Calculated properties

Crystal & Space group & System & Functional & Remark & Result \\
\hline
an interstitial H2 molecule in amorphous In-Zn oxide (In:Zn = 5:1) & - & mean over sites beside voids & r²SCAN + transition-state theory & a learned potential made the glass; not checked against measurements & log10(Γ/s⁻¹) of the minimum-barrier H2 → H(metal) + hydroxyl transition, q = 0, T = 100 °C 4.2; log10(Γ/s⁻¹) of the minimum-barrier H2 → H(metal) + hydroxyl transition, q = 0, T = 250 °C 6.6; log10(Γ/s⁻¹) of the minimum-barrier H2 → H(metal) + hydroxyl transition, q = 0, T = 400 °C 7.9 \\
O_i in amorphous Ga2O3 & - & at a site where it relaxes in charge state 0 to a peroxide ion, with O–Ga bonds of 1.93 and 1.96 Å on one O and 2.03 and 2.12 Å on the other & DFT-HSE06 & a learned potential made the glass; not checked against measurements, and a related check on crystals missed; one site in one model & transition level (2-/0) above Ev 1.67 eV \\
clean Cu(111) & - & reaction HfCp(NMe2)3 → C11H22HfN3* + H* (by C-H scission; HfCp(NMe2)3 = (cyclopentadienyl)tris(dimethylamido)hafnium) at a full inhibitor layer of methanesulfonic acid (bound by MeSO3H → CH3SO3* + ½ H2; 5.4 per nm²), 1.48 nm² supercell, gas pressure 10 Pa & transition-state theory on r²SCAN+rVV10 & not checked against measurements; a spectator ligand has slipped on or left its metal; an unconfirmed saddle; assumes that the H is carried off; the inhibitors move aside, over an unknown barrier; the reference layer relaxed to a lower form; with estimated vibrations & log10 of net reaction events per site per second at 150 °C, disregarding competing reactions -14.1; log10 of net reaction events per site per second at 250 °C, disregarding competing reactions -11.9; log10 of net reaction events per site per second at 350 °C, disregarding competing reactions -10.4 \\
clean (2 × 1) Si(001) surface & - & band of the symmetric Ge-Si stretch of SiH2 bonded to two Ge (one mode per cell) at the reacting site after the step SiH2(g) → SiH2* (at neighbouring atoms of two dimers in one row (bare Ge and bare Ge)), simulation cell of 2.4 nm² & r²SCAN+rVV10 & the product may have lower forms; less sure, as it couples to atoms that were held & ω_harm 312 cm-1; harmonic wavenumber after deuteration (H → D) 304 cm-1 \\
neutral As atom interacting with a neutral In atom in vacuum & - & lowest-energy state found, ratio of the interatomic potential to the unscreened nuclear repulsion & scalar-relativistic r²SCAN & not checked against measurements & φ(r = 1.3 Å) 0.00249; φ(r = 1.4 Å) 0.00172; φ(r = 1.5 Å) 0.00117; φ(r = 1.6 Å) 0.000775; φ(r = 1.8 Å) 0.000285; φ(r = 2 Å) 4.26e-05 \\
non-crystalline In–Ga–Zn oxide with [In]:[Ga]:[Zn] = 1:3:6 & - & Zn atom (neighbours O at 1.93, 1.95 and 2.09 Å; nearest metal Ga at 2.68 Å; 4.52 Å from the defect) at an O vacancy holding one H (charge 0; as H on metal; the missing O was bonded to 1 Ga and 3 Zn; nearest metals Ga at 1.8 Å, Zn at 2.0 Å, Zn at 2.0 Å, Zn at 2.6 Å and In at 3.3 Å) & HSE06 on r²SCAN geometries & not checked against measurements; a learned potential made the glass; the isotropic part lacks core polarization; this form is never the stable one in HSE06 & zinc-67 isotropic hyperfine constant 56.3 MHz; principal ⁶⁷Zn HFCC (smallest in magnitude) 44.0 MHz; principal ⁶⁷Zn HFCC (middle in magnitude) 53.3 MHz; ⁶⁷Zn hyperfine coupling Azz (largest-magnitude principal value) 71.6 MHz \\
2H-MoSe2 (P63/mmc) with Ta on 4.17% of the Mo sites (6.7×10²⁰ cm⁻³) & - & bulk layered crystal, periodic array of neutral dopants, at the undoped r2SCAN+rVV10 lattice, no spin-orbit coupling & HSE06 on r²SCAN+rVV10 geometries & not checked against measurements & number of delocalised holes introduced per dopant 1; computed energy gap of the pure host crystal 1.388 eV \\
Sb/1T-HfS2 monolayer with one upper-face S monovacancy (one Sb atom, no substrate) & - & - & HSE06+rVV10 on r²SCAN+rVV10 geometries & not checked against measurements; may not be converged & penetration barrier from above, relative to the landing site 4.75 eV; crossing barrier from the lower face to the upper face, with the landed adatom as initial state 1.77 eV \\
homogeneous gas reaction in which Mo(C6H6)(CO)2 oxidatively adds NH3 to afford MoH(C6H6)(NH2)(CO)2 & - & - & ωB97X-D3(BJ) & - & Hirshfeld charge q_Mo in reactant 1 0.32 e; R_N–H (reacting bond in reactant 2) 1.01 angstrom; Mayer bond index for the N-H bond that reacts in the second reactant 1.00; q_Hirshfeld(N) in reactant 2 -0.33 e \\
amorphous carbon-doped silicon oxide (SiCOH) with a methyl/Si molar ratio of two thirds (represented by Si27C18O45H54) & - & one triplet O2 molecule, saddle point at a single cell's diffusion bottleneck, whose center is 1.9 Å from the closest atom of the guest-free glass, closest contact d(O–H) = 2.31 Å & r²SCAN+rVV10 & the glass is a bond-switching model; the search can miss sites where the gas takes an electron or reacts; the gas only turns or shifts at the saddle; the top is approximate, as no saddle converged & net molecular charge (Bader) -0.02 e; spin moment on the molecule normalized to the free-molecule value 0.99; guest molecule bond length 1.225 angstrom; greatest distance moved by any atom of the glass 1.11 angstrom; energy cost of deforming the glass 0.18 eV \\
adsorbed CH3I on Mo(321) & - & - & detailed balance with unit sticking on RPBE//rev-vdW-DF2 & the same calculation in rev-vdW-DF2 missed its lab check on binding energies & log₁₀ of the desorption rate coefficient in s⁻¹ at 200 °C 8.6; log₁₀ of the desorption rate coefficient in s⁻¹ at 300 °C 9.7; log₁₀ of the desorption rate coefficient in s⁻¹ at 400 °C 10.4 \\
α-cristobalite SiO2(101) surface with 4.9 single silanol groups per nm² & - & C atom (in C4H9AlO; bonded to 2 H and Al) of the adsorbed product of the step O-AlMe(OiPr)* + H → O-Al(OiPr)(CH2)* + H2 (earlier: AlMe2(OiPr) monomer binds at O-H and loses Me as CH4), at a coverage of 0.61/nm² & r²SCAN ΔSCF on r²SCAN+rVV10 geometries & not checked against measurements; the product may have lower forms; about the mean of a spin-split line & C 1s binding energy shift relative to C bonded to 3 H and Al in gas-phase AlMe2(OiPr) 0.45 eV; initial-state part of the C 1s shift (relative to C bonded to 3 H and Al in gaseous AlMe2(OiPr)) 0.69 eV; final-state (screening) part of the C 1s shift (relative to C bonded to 3 H and Al in gaseous AlMe2(OiPr)) -0.24 eV \\
non-crystalline In–Ga–Zn oxide with [In]:[Ga]:[Zn] = 2:1:2 & - & O atom (bonded to 2 In and 2 Zn; 2.83 Å from the defect) at an O vacancy holding two H (charge 0; as two H on metals; the missing O was bonded to 1 In, 1 Ga and 2 Zn; nearest metals Zn at 2.0 Å, Zn at 2.0 Å, Ga at 2.5 Å, In at 2.8 Å and Zn at 3.1 Å) & HSE06 on r²SCAN geometries & such values missed their lab check; a learned potential made the glass; includes a lasting rearrangement of the glass & ¹⁷O C_Q -2.63 MHz \\
OH on Al-terminated θ-CuAl2(001) & - & - & rev-vdW-DF2 & this method missed its lab check & ΔEf [H2O(g)/H2(g) reference] -1.49 eV \\
bixbyite indium oxide & - & C replacing O next to an O monovacancy, charge 0, atom: In with 4 O at 2.09 to 2.31 Å and 1 C at 2.12 Å, 2.1 Å from the defect & r²SCAN ΔSCF & such values missed their lab check, which had only other elements & indium 3d core-electron binding energy minus its value at the same site in the defect-free lattice -0.38 eV; In 3d binding energy minus its site-averaged value in the defect-free lattice -0.37 eV; initial-state In 3d binding-energy shift with respect to the corresponding site in the pristine crystal 0.01 eV; screening contribution to the In 3d binding-energy shift with respect to the corresponding site in the pristine crystal -0.39 eV \\
nickel monosilicide (NiSi) & Pnma & Pt replacing Si, rich conditions defined by equilibrium with the elemental solids or by vacancy formation energies falling to zero, other intermetallic or compound phases disregarded & PBEsol on r²SCAN geometries & not checked against measurements; may not be converged with the cell's size & dissolution energy of Pt from bulk Pt (Ni-rich) 0.32 eV; dissolution energy of Pt from bulk Pt (Si-rich) 1.51 eV \\